Crystal; Case; Theory; Remark; m_Hirshfeld(Co) [Bohr magnetons]; Total magnetic moment [Bohr magnetons]
one Co adatom on unsupported monolayer graphene bearing a divacancy in the 555-777 configuration; where it lands; r2SCAN+rVV10; the spin state depends on the k-mesh; 1.74; 1.01